DFT results

[PBE+D3] Ca2Be4As3P [P1], neutral P vacancy, 50-atom cell, from the pure elements (remark: doubtful: it includes the strain energy of another functional's geometry): E_f = 4.08 eV
[AM05] AgNaGeS₃ [P2₁] (remark: doubtful: it includes the strain energy of another functional's geometry): ΔEf = -0.47 eV/atom